We ran PET-OMat-S+D3(BJ) (machine-learned potential) on InBPSb (P3m1) and found that its elastic constant C44 is 30.79 GPa, its Poisson's ratio (Hill average) is 0.257, its Vickers hardness (empirical estimate) is 6.249 GPa, its longitudinal speed of sound in a polycrystal is 4.859 km/s, its transverse speed of sound in a polycrystal is 2.778 km/s and its elastic Debye temperature is 330.3 K.

We ran GGA-PBE on AlIn4PAs4 (R3m) and found that its elastic constant C44 is 25.09 GPa, its Poisson's ratio (Hill average) is 0.274, its Vickers hardness (empirical estimate) is 4.283 GPa, its longitudinal speed of sound in a polycrystal is 4.315 km/s, its transverse speed of sound in a polycrystal is 2.407 km/s and its elastic Debye temperature is 263.7 K.

We ran PET-MAD-S 1.6 (machine-learned potential) on AlB5P5N (P31m) and found that its elastic constant C44 is 115.3 GPa, its highest zone-centre vibration of the computed cell is 849.6 cm⁻¹, its energy of mixing from Al6P5N and B6P5N in the P31m structure is 131.6 meV/atom, its Poisson's ratio (Hill average) is 0.180, its Vickers hardness (empirical estimate) is 20.12 GPa and its longitudinal speed of sound in a polycrystal is 10.79 km/s.

We ran PET-OMat-S (machine-learned potential) on Fe8W3Ti (P3m1) and found that its elastic constant C44 is 81.96 GPa and its highest zone-centre vibration of the computed cell is 374.1 cm⁻¹.

When Al2InP2As (P3m1) is calculated with MACE-MPA-0 (machine-learned potential), the elastic constant C44 is 26.32 GPa.

When AlInN2 (R-3m) is calculated with r²SCAN, the elastic constant C44 is 128.4 GPa.

We ran PET-OMat-S+D3(BJ) (machine-learned potential) on Zr2Sn3S5Se5 (P3m1) and found that its elastic constant C44 is 9.38 GPa.

When Ni3Cu2Al5 (P4/mmm) is calculated with PET-OMat-S (machine-learned potential), the elastic constant C44 is 104.1 GPa, the Poisson's ratio (Hill average) is 0.313, the longitudinal speed of sound in a polycrystal is 6.147 km/s, the transverse speed of sound in a polycrystal is 3.206 km/s and the elastic Debye temperature is 460.6 K.

We ran MACE-MPA-0 (machine-learned potential) on EuPbS2 (R-3m) and found that its elastic constant C44 is 32.94 GPa and its Poisson's ratio (Hill average) is 0.291.

We ran GGA-PBEsol on ZnGeN2 (R3m) and found that its elastic constant C44 is 70.17 GPa.

We ran GGA-PBE on ilmenite-type ZnSiO3 (R-3) and found that its elastic constant C44 is 20.10 GPa and its Poisson's ratio (Hill average) is 0.352.

We ran MACE-MPA-0 (machine-learned potential) on Pt3Th (P6_3/mmc) and found that its elastic constant C44 is 44.80 GPa, its Poisson's ratio (Hill average) is 0.359, its longitudinal speed of sound in a polycrystal is 3.769 km/s, its transverse speed of sound in a polycrystal is 1.768 km/s and its elastic Debye temperature is 221.3 K.

We ran SevenNet-0 (machine-learned potential) on In2Sc3N5 (R-3m) and found that its elastic constant C44 is 70.96 GPa, its Poisson's ratio (Hill average) is 0.298, its longitudinal speed of sound in a polycrystal is 6.815 km/s, its transverse speed of sound in a polycrystal is 3.655 km/s and its elastic Debye temperature is 531.0 K.

When Mn2SbBi (P-6m2) is calculated with SevenNet-0 (machine-learned potential), the elastic constant C44 is 35.14 GPa.

When In2CS (P3m1) is calculated with PET-MAD-S 1.6+D3(BJ) (machine-learned potential), the elastic constant C44 is 16.85 GPa, the Poisson's ratio (Hill average) is 0.317, the longitudinal speed of sound in a polycrystal is 4.633 km/s, the transverse speed of sound in a polycrystal is 2.398 km/s and the elastic Debye temperature is 291.5 K.

We ran SevenNet-l3i5+D3(BJ) (machine-learned potential) on Sb2STe2 (R3m) and found that its elastic constant C44 is 29.30 GPa and its Poisson's ratio (Hill average) is 0.347.

When GaBaO2F (P4/mmm) is calculated with SevenNet-l3i5 (machine-learned potential), the elastic constant C44 is 72.58 GPa, the Poisson's ratio (Hill average) is 0.249, the longitudinal speed of sound in a polycrystal is 5.829 km/s, the transverse speed of sound in a polycrystal is 3.370 km/s and the elastic Debye temperature is 467.9 K.

We ran PET-OMat-S (machine-learned potential) on TaScC2 (R-3m) and found that its elastic constant C44 is 173.5 GPa, its Poisson's ratio (Hill average) is 0.202, its longitudinal speed of sound in a polycrystal is 7.228 km/s, its transverse speed of sound in a polycrystal is 4.419 km/s and its elastic Debye temperature is 638.4 K.

When WAg4O4 (I4/mmm) is calculated with PET-OMat-S (machine-learned potential), the elastic constant C44 is 0.99 GPa and the Poisson's ratio (Hill average) is 0.435.

We ran GGA-PBEsol on GaScO3 (R3c) and found that its elastic constant C44 is 74.52 GPa, its Poisson's ratio (Hill average) is 0.318, its longitudinal speed of sound in a polycrystal is 7.554 km/s, its transverse speed of sound in a polycrystal is 3.903 km/s and its elastic Debye temperature is 592.8 K.

We ran PET-OMat-S (machine-learned potential) on Bi3Th5 (P6_3/mcm) (remark: doubtful: the cell is unstable against strain in DFT) and found that its elastic constant C44 is 19.77 GPa and its Poisson's ratio (Hill average) is 0.334.

We ran GGA-PBE on cubic Na3SbSe4 (I-43m) (remark: doubtful) and found that its elastic constant C44 is 3.03 GPa, its transverse speed of sound in a polycrystal is 1.101 km/s and its elastic Debye temperature is 123.3 K.

When GaF3 (R-3c) is calculated with GGA-PBE, the elastic constant C44 is 58.90 GPa, the Poisson's ratio (Hill average) is 0.076, the longitudinal speed of sound in a polycrystal is 4.705 km/s, the transverse speed of sound in a polycrystal is 3.187 km/s and the elastic Debye temperature is 445.7 K.

We ran MACE-MPA-0 (machine-learned potential) on Ga4InAl3As8 (R3m) and found that its elastic constant C44 is 25.33 GPa, its highest zone-centre vibration of the computed cell is 330.0 cm⁻¹ and its energy of mixing from InGaAs2 and AlGaAs2 in the R3m structure is 6.879 meV/atom.